First-principles data

1. Co10CuNi (Cm): DFT-LDA (remark: doubtful: it includes the strain energy of another functional's geometry) formation enthalpy 0.04 eV atom⁻¹
2. Ga3Al5PAs7 (R3m, no. 160): MVS conduction-band effective mass 0.34 mₑ
3. LaMn2GeSi (I4mm, no. 107), +1.5% isotropic strain within the (001) plane: GGA-PBEsol unit-cell parameter a 4.042 Å, length of lattice vector c 10.51 Å, ρ_calc 6.757 g/cc, mean nearest-neighbour distance 2.531 Å, distance from germanium to the closest atom in its first coordination shell 2.426 Å, d_max from Ge to its first coordination shell 2.426 Å
4. Cu7Si2 (P-3m1, no. 164): MS2 mean atomic volume 11.6 Å3/atom
5. Zr8In4GaSn3 (I4/mmm, no. 139), in the unit cell of Zr8In4Al3Ga: vdW-DF3-opt2 D(E) averaged from about 0.4 eV below to about 0.4 eV above E_F 0.581 states/eV per atom
6. NaAlSiO4 (I-4, no. 82), I-4 ordering, 33% unlike pairs: r²SCAN formation enthalpy -2.92 eV atom⁻¹; vs experiment: NaAlSiO4 (phase not stated): formation enthalpy = -2092.8 kJ/mol, or -3.0986 eV/atom (298 K)
7. TaVP2O10 (P4mm, no. 99), at 2 GPa: DD-RSH-CAM calculated smallest direct gap 4.651 eV, optical transition energy (median) 10.50 eV
8. B2 PdIn, +1.5% isotropic strain within the (111) plane: r²SCAN unit-cell parameter a 3.290 Å, ρ_calc 10.32 g/cc, mean nearest-neighbour distance 2.796 Å, distance from indium to the closest atom in its first coordination shell 2.796 Å, d_max from In to its first coordination shell 2.867 Å, strain component in the direction normal to (111) -1.332 %; vs experiment: unstrained PdIn (B2, Pm-3m): a = 3.249 Å
9. Co5Ga4Al (P4/mmm, no. 123): HSE mean atomic volume 11.4 Å3/atom
10. MgZnPbTiO6 (R3, no. 146), in the unit cell of MgZnPbMnO6: r²SCAN calculated bandgap energy 2.35 eV
11. BaSrPCl (R3m, no. 160): GGA-PBEsol conduction-band effective mass 0.46 mₑ
12. Al4NAs3 (Amm2, no. 38), at 2 GPa: r²SCAN mean atomic volume 18.7 Å3/atom
13. Sc4CSeS2 (P-1, no. 2): HSE (remark: doubtful: it includes the strain energy of another functional's geometry) formation enthalpy -1.75 eV atom⁻¹
14. BaTaNO2 (Imma, no. 74): r²SCAN mean atomic volume 13.9 Å3/atom
15. MgCu2F12 (P-4m2), at 1 GPa: PBE0 calculated smallest direct gap 2.308 eV
16. WMoRuCu (Pmm2, no. 25), at 7.5 GPa: DFT-LDA calculated bandgap energy 0.00 eV